DFT results

At the LDA level, WTiS4 (P-6m2, No. 187) shows a near-Fermi-level density of states (DOS, window half-width ≈ 0.2 eV) of 0.262 states/eV per atom.
At the N12 level, LaAg2AlPb (I4mm, No. 107) (I4mm ordering, 100% unlike pairs) (remark: doubtful: it includes the strain energy of another functional's geometry) shows a formation energy from the elements of -0.29 eV atom⁻¹.
According to PET-OMat-S (machine-learned potential), NaGaTe2 (R-3m, No. 166) has a formation energy from the elements of -0.44 eV atom⁻¹.
According to MACE-MPA-0 (machine-learned potential), Pb2IrBiO6 (R-3, No. 148) has a bulk modulus B0 of 90 GPa.
According to MACE-MPA-0 (machine-learned potential), Y2TiPd6 (P6/mmm, No. 191) has a formation energy from the elements of -0.53 eV atom⁻¹.
According to rev-vdW-DF2, Hf2TiSSe5 (P3m1, No. 156) has a near-Fermi-level density of states (DOS, window half-width ≈ 0.2 eV) of 0.143 states/eV per atom.
At the HSE06 level, La3Ag3Si2Ge (P-62m, No. 189) shows a calculated band gap of 0.00 eV.
According to PBEsol, Mn5Ga (Cmmm, No. 65) (remark: without LO-TO splitting) has a highest optical phonon frequency at Γ of 320 cm^-1.
According to r²SCAN+D3(BJ), C6H22Br4N2Sn (P-1, No. 2) (constrained to the C6H22Cl4N2Sn lattice) (remark: doubtful) has a mean distance between the Br site and its first-shell neighbors of 2.239 Å.
According to PBEsol, TaRu3O8 (R-3, No. 148) has a minimum optical phonon frequency ω_min at the Γ point (imaginary modes negative) of -80.68 cm^-1.
At the LDA level, MoCoNi2 (P4/mmm) (remark: doubtful: it includes the strain energy of another functional's geometry) shows a formation energy from the elements of -0.02 eV atom⁻¹.
At the r²SCAN level, wurtzite-derived Mg2PN3 shows a calculated lowest direct band-gap energy E_dir of 5.062 eV.
According to GW (G0W0 from r²SCAN), BiAs3Se6 (P21/m, No. 11) ((001) biaxial strain, ε = +0.75%) has a calculated lowest direct band-gap energy E_dir of 1.166 eV.
At the HSE06 level, MgZnGe (P63/mmc, No. 194) shows a calculated band gap of 0.00 eV.
According to rMS-RPBEl, Sr4Al5Si (Amm2, No. 38) has a near-Fermi-level density of states (DOS, window half-width ≈ 0.2 eV) of 0.440 states/eV per atom.
According to PET-OMat-S (machine-learned potential), BAl4P4As (R3m, No. 160) has a formation energy from the elements of -0.37 eV atom⁻¹.
According to mTASK, Si2GeC3 (Cm) has a calculated lowest direct band-gap energy E_dir of 2.281 eV.
According to r²SCAN+rVV10, Cd2CuC10N4O8H14Cl4 (P-1) has a formation energy from the elements of -0.67 eV atom⁻¹.
According to PBEsol, Ag8Al (I4/mmm) (on the lattice of Ag8Pb) (remark: doubtful) has a near-Fermi-level density of states (DOS, window half-width ≈ 0.2 eV) of 0.323 states/eV per atom.
According to MACE-MPA-0 (machine-learned potential), CuMn2Se4 (C2/m, No. 12) has a cell volume per atom of 19.7 Å³ per atom.
According to PET-OMat-S (machine-learned potential), ZrMnPt2 (Pmmm) (remark: not the ground state) has a cell volume per atom of 16.0 Å³ per atom.
At the LDA level, AgNiSn (F-43m, No. 216) shows a near-Fermi-level density of states (DOS, window half-width ≈ 0.2 eV) of 0.505 states/eV per atom, a mean magnitude of the group velocity on the Fermi surface of 8.509 10⁵ m/s, a Hill-averaged shear modulus GH of 30.32 GPa, a Young's modulus E in the Hill approximation of 84.30 GPa, a C11 of 175.9 GPa and a C12 of 104.3 GPa.
At the HSE06+D3 level, C12H12Br2Cl2CuN2 (P-1) (+1.5% biaxial strain in the (001) plane) shows a net magnetic moment μ of 0.03 Bohr magnetons per atom.
At the r²SCAN level, Au5Sn (R32, No. 155) ((0001) biaxial strain, ε = -3%) shows a calculated band gap of 0.00 eV. Measurements on unstrained Au5Sn (R32) find a band gap of 0 eV (a metal, no gap).